Crystal & Symmetry & Functional & Result \\
\hline
Ga3 Si2 Sr2 & No. 12 & r²SCAN & (ρλ)_max (worst transport axis) 31.9 ×10⁻¹⁶ Ω m² \\
Cr4Mn5 & I4/mmm & r²SCAN & (ρλ)_max (worst transport axis) 14.9 ×10⁻¹⁶ Ω m² \\
MgTi2CrIr2Al2 & P-4m2 & r²SCAN & (ρλ)_max (worst transport axis) 183 ×10⁻¹⁶ Ω m²; charge-current spin polarization P$_{j}$ 100 % \\
Ce2Rh2Ga & P-1 & r²SCAN & (ρλ)_max (worst transport axis) 40.3 ×10⁻¹⁶ Ω m² \\
As2 Pd2 Yb1 & No. 139 & r²SCAN & (ρλ)_max (worst transport axis) 16.9 ×10⁻¹⁶ Ω m² \\
Mo1 P1 Rh1 & No. 62 & r²SCAN & (ρλ)_max (worst transport axis) 44.5 ×10⁻¹⁶ Ω m² \\
Au3 Ba2 In6 & No. 189 & r²SCAN & (ρλ)_max (worst transport axis) 35.2 ×10⁻¹⁶ Ω m² \\
Mg6 Ru1 Te2 & No. 189 & r²SCAN & (ρλ)_max (worst transport axis) 64.9 ×10⁻¹⁶ Ω m²; charge-current spin polarization P$_{j}$ 27 % \\